Computed values

* amorphous InGaZnO4 (cooled at 3 K/ps), Ga atom (bonded to 4 O; 3.61 Å from the defect) at interstitial H (charge -1; as H on metal; nearest metals Zn at 1.7 Å, In at 1.8 Å, In at 2.8 Å, Ga at 3.3 Å and Zn at 3.5 Å): DFT-r2SCAN (remark: such values missed their lab check; a learned potential made the glass; usually not the lowest form at this charge) ⁷¹Ga NMR quadrupolar coupling parameter C_Q 14.7 MHz, electric field gradient asymmetry parameter 0.62